MgO (Fm-3m), (110) surface, 9.0 Å film
functional: DFT (PBE)
average distance from each atom to its closest neighbor: 2.048 angstrom
extent of the slab's atomic coordinates along the surface normal: 7.428 angstrom
minimum atomic pair distance r_min: 2.017 angstrom